1. reaction Al(hfac)Cl* → Al(hfac)* + Cl* on Al/Cu-terminated θ-CuAl2(101), hfac: hexafluoroacetylacetonate: harmonic transition-state theory on r²SCAN+rVV10//rev-vdW-DF2 (remark: the same calculation in rev-vdW-DF2 missed its lab check on barriers) base-10 logarithm of the forward reaction rate constant in s⁻¹ at 200 °C 7.5, base-10 logarithm of the forward reaction rate constant in s⁻¹ at 300 °C 8.4, base-10 logarithm of the forward reaction rate constant in s⁻¹ at 400 °C 9.1, log10 of the reverse rate coefficient in s⁻¹ per surface site at 300 °C, for unit coverages of the reacting species 10.3
2. 4H-SiC(0001) fully terminated by H on the top-layer Si atoms, one per atom, reaction Si-H* + AlMe3 → Si-AlMe2* + CH4 (ligand exchange on a hydrogen-ended surface), 0.98 nm² supercell: transition-state theory on HSE06-D3(BJ)//r²SCAN+rVV10 with a ωB97M-V cluster correction (remark: not checked against measurements; on the hexagonally stacked one of this polytype's two terraces) log10 of the first-order rate constant in s⁻¹ for barrier crossing from the adsorbed state at 300 °C -5.2, log10 of the first-order rate constant in s⁻¹ for barrier crossing from the adsorbed state at 400 °C -2.8
3. the gas-phase dissociative ionization e⁻ + SbMe2(OSiMe3) → SbMe(OSiMe3) + CH3⁺ + 2 e⁻: CCSD(T)//ωB97X-D3(BJ) (remark: not checked against measurements) thermodynamic threshold energy at 0 K 12.34 eV
4. adsorbate-free Pt(111) surface, ordered monolayer of the alcohol C8H18O (R-OH → RO* + ½ H2, R = octyl), 4.28 molecules/nm², 2 per cell: BEEF-vdW on rev-vdW-DF2 geometries (remark: not checked against measurements) monolayer formation energy per molecule from the uncoated substrate and the vapor (negative values favorable) 0.22 eV, bare-substrate work function 5.92 eV
5. La-Nb co-doped m-HfO2 (P21/c), 6.25 cat% La and 6.25 cat% Nb, on a (001) polar-phase template at 0% epitaxial strain, in its own energetically favored orientation, one Hf28La2Nb2O64 quasirandom configuration: HSE06 on r²SCAN+rVV10 geometries (remark: not checked against measurements) highest occupied state relative to that of the polar Pca2_1 film (anion alignment) 0.00 eV, ΔE_CBM vs polar Pca21 film (anion alignment) -0.03 eV
6. wurtzite aluminum nitride in P63mc, Ca_Al-V_N pair, total magnetic moment 0 μB for q = 0 and 1 μB for q = -1: DD-r²SCAN (remark: such values missed their lab check) vertical emission energy for radiative capture of an electron by the defect in charge state 0 0.69 eV, vertical photoionization energy for electron emission from charge state -1 2.38 eV, vertical photoluminescence energy for hole capture at charge -1 4.26 eV, vertical optical transition energy for hole ionization at q = 0 5.96 eV
7. orthorhombic Pca2_1 HfO2 with Al and Sc on 3.12% and 3.12% of the cation sites and compensating V_O on 1.56% of the O sites, unstressed, one Hf30AlScO63 special quasi-random structure, single-domain, long axis labelled 1, positive 3 along the polarization relative to the fluorite parent phase: HSE06 (remark: not checked against measurements) d33 -2.4 pm/V, d31 -3.6 pm/V, d32 -1.3 pm/V, d15 -2.8 pm/V, d24 5.5 pm/V, effective piezoelectric coefficient d33,f of a clamped film along c -3.75 pm/V
8. gallium zinc oxide (amorphous, 2 Ga per 1 Zn), Ga atom (bonded to 4 O; 3.76 Å from the defect) at interstitial H (charge +1; as a hydroxyl; nearest metals Ga at 2.3 Å, Ga at 2.4 Å, Ga at 2.6 Å, Ga at 3.3 Å and Ga at 3.3 Å): HSE06 on r²SCAN geometries (remark: such values missed their lab check; a learned potential made the glass; the sign means little, as η is near 1) NQCC C_Q for Ga-71 -17.5 MHz
9. amorphous InGaZnO4 (cooled at 3 K/ps), Ga atom (with a share of the trapped electrons; neighbours O at 1.88, 1.89 and 1.92 Å; nearest metal Ga at 2.60 Å; 1.68 Å from the defect) at an O vacancy with one H 3.7 Å away (charge -1; as H on metal; the missing O was bonded to 1 In, 1 Ga and 2 Zn; the metals nearest to the vacant site are Ga at 1.2 Å, Ga at 1.7 Å, Ga at 2.8 Å, Zn at 3.0 Å and In at 3.3 Å): HSE06 ΔSCF on r²SCAN geometries (remark: not checked against measurements; a learned potential made the glass; it may ionize in a larger cell; metals trap two of the electrons, and in HSE06 such forms are almost never as stable as charge +1; without the cell's charged background, about 0.2 eV higher per unit of positive charge) XPS chemical shift ΔE_b of the Ga 2p level relative to its mean in the defect-free film -1.01 eV
10. monoclinic HfO2 in P21/c, interstitial Fe, net spin 4 μB at charge +2 and 3 μB at charge +1: DD-r²SCAN (remark: the host also self-traps holes; such values missed their lab check) spectral width of the emission at T = 0 K (h⁺ capture, initial q = +1) 0.52 eV
11. monoclinic ZrO2(010) sandwiched between TiN(001) electrodes with an excess of 5.5 O atoms/nm², added N atom (bonded to 1 N at 1.36 Å, 2 Ti at 2.00 to 2.03 Å and 1 Zr at 2.35 Å; 0.7 Å outside the electrode's outer plane) at N on O's site (0.7 Å outside the electrode's outer plane) in a stack: r²SCAN ΔSCF (remark: atoms' shifts narrowly missed their lab check; one small model of the interface; includes a wider rearrangement of the stack; atoms move off their sites) N 1s core-electron binding energy (CEBE) from the Fermi level, with one-line calibration to experiment 397.48 eV, shift in the nitrogen 1s binding energy from its average in the interior of the electrode in the structure without the defect 0.30 eV
12. Ni at the Mo(110)/Ti(0001) coincidence interface, 1 solute per 1.05 nm², 15:14 surface unit cell match, twist angle 0.4°, Ti strain 1.4% and -0.6%: r2SCAN (remark: this method missed its lab check; an idealized interface, with no sites tried inside the Ti; the partner has distorted; may depend strongly on the coverage; the host has moments that may be an artifact) Rice-Wang ΔW_sep per solute, solute retained on the cleaved Ti surface (< 0 embrittling) 1.29 eV, ΔW_sep (solute on the Ti fracture surface) 0.20 J m⁻²
13. the gas-phase dissociation GeCl3(dmae)⁺ (rearranged) → GeCl3 + dmae⁺ (rearranged), dmae: 2-dimethylaminoethoxo: ωB97M-V//ωB97X-D3(BJ) (remark: not checked against measurements) dissociation energy D_0 0.65 eV
14. adsorbate-free Al(111) surface, ordered monolayer of the thiol C2H6S (R-SH → RS* + ½ H2, R = ethyl), 3.63 molecules/nm², 1 per cell: BEEF-vdW on rev-vdW-DF2 geometries (remark: not checked against measurements; a thicker slab binds a little more weakly) monolayer formation energy per molecule from the uncoated substrate and the vapor (negative values favorable) -1.12 eV
15. a shorted capacitor of tetragonal (P4mm) KNbO3 (001) between Ru-ended RuAl(001) electrodes, 16 cation planes thick, ending in NbO2 below and KO above, CsCl-type RuAl strained to fit the film, abrupt single-domain model, polarized away from the top interface, planes counted from the interface that the polarization points away from: r²SCAN+rVV10 (remark: not checked against measurements; the electrode is strained by up to 5.8%) layer-resolved density of states at E_F for cation layer 7 4.7e-05 per eV per cation, layer-resolved density of states at E_F for cation layer 8 0.0041 per eV per cation, layer-resolved density of states at E_F for cation layer 9 0.00019 per eV per cation, layer-resolved density of states at E_F for cation layer 10 0.021 per eV per cation, layer-resolved density of states at E_F for cation layer 11 0.00071 per eV per cation, layer-resolved density of states at E_F for cation layer 12 0.074 per eV per cation
16. clean RuAl(110), N atom (in C2H5N; bonded to 2 C, and to Al and Ru of the surface) of reacted Ta(NMe2)5 (split into C8H24N4Ta (on Al and Ru), C2H5N (on Al and Ru) and H (on Ru)), adsorption density 1.00 nm⁻²: RPBE ΔSCF on r²SCAN+rVV10 geometries (remark: not checked against measurements; other products may be lower) core-level N 1s binding-energy shift (relative to N bonded to 2 C and Ta in gaseous Ta(NMe2)5, a mean over 5 such atoms, after adding the adsorbate-free surface's work function) 0.61 eV
17. clean (001)-oriented C54 TiSi2 surface, S atom (bonded to 2 O, and to Si of the surface) of intact adsorbed SO2, adsorption density 0.64 nm⁻²: RPBE ΔSCF on r²SCAN+rVV10 geometries (remark: its lab check passed, but had no case like this; the thin slab distorts; the surface is metastable, as it has a lower form; at best metastable, as a reacted form is lower) S 2p3/2 BE (vs. E_F, one-point calibration to experiment) 165.05 eV
18. O vacancy near the o-HfO2(100)/a-SiO2 interface, 0.6 Å deep in the a-SiO2 layer measured from interface 1, bonded to 1 Hf and 1 Si: HISS (remark: one site in one model; shallow levels aren't counted; the carrier is trapped on other atoms nearby) favored charge state at E_F = E_V of orthorhombic HfO2 2 e, q_stable at E_F = E_CBM of orthorhombic HfO2 -2 e
19. one Sr atom on free-standing monolayer 1T-PtSe2 with one Pt vacancy, at its deepest site: r²SCAN+rVV10 (remark: the atom pulls one of the sheet's from its place; a much deeper state that heals the lattice may be missing; a lower state that displaces an atom of the sheet isn't counted) height relative to the layer mid-plane (negative below) -1.23 Å, Sr Bader charge 1.51 e, Hirshfeld moment on Sr 0.00 μB, total spin magnetic moment 0.0 μB, minimum Sr–Se distance 3.00 Å, minimum Sr–Pt distance 3.20 Å
20. Ru in P63/mmc, free-standing 0.68 nm thick (11-20) film, 5 atomic layers, with 5 H atoms/nm² adsorbed in an ordered layer on the top face, 300 K, current along [1-100]: r2SCAN (remark: not checked against measurements; magnetic here, unlike the bulk, perhaps spuriously; functionals differ widely on its moments) ballistic conductance per width G/W at -0.2 eV relative to the Fermi level 6.09 G₀/nm, ballistic conductance per width G/W at -0.1 eV relative to the Fermi level 5.87 G₀/nm, ballistic conductance per width G/W at +0.1 eV relative to the Fermi level 4.75 G₀/nm, ballistic conductance per width G/W at +0.2 eV relative to the Fermi level 4.01 G₀/nm
21. niobium disilicide (NbSi2) in P6222, Ge diffusing by the vacancy mechanism, occupying the Si lattice site, associated with a missing Si atom: optB86b-vdW on r²SCAN geometries (remark: not checked against measurements; activation energies built on it missed their lab check) in-plane migration barrier, (001) plane 0.81 eV, upper bound on the migration barrier for three-dimensional diffusion 0.82 eV, highest saddle-point energy for solute jumps, relative to the most stable solute–vacancy pair 0.43 eV
22. monoclinic ZrO2 in P21/c, Tc on Zr's site, net spin 1 μB at charge +2 and 2 μB at charge +1: DD-r²SCAN (remark: such values missed their lab check) vertical emission energy for radiative capture of an electron by the defect in charge state +2 3.58 eV, vertical photoionization energy for electron emission from charge state +1 5.58 eV
23. alpha-quartz silica, Hf_Si-Cu_i pair, charge +2, spin 1/2, about C1 symmetry, nucleus: O with 2 Si at 1.68 Å and 1 Cu at 1.92 Å, 1.92 Å from the atom with the most spin: HSE06 p-orbital spin population in the atom's PAW sphere 0.038 electrons
24. rhombohedral InGaZnO4 (R3m) with Sb substituting for 11.1% of the Ga (1.4×10²¹ dopants per cm³), gallium and zinc occupying different crystal layers, neutral dopant superlattice, r2SCAN cell parameters of the undoped host, site symmetry m (C_s), SOC excluded: LAK on r²SCAN geometries (remark: not checked against measurements; another form is close in energy, and other methods may prefer it; one dopant per cell can't show mixed charge states) number of mobile carriers per dopant in the bands of the host 0.00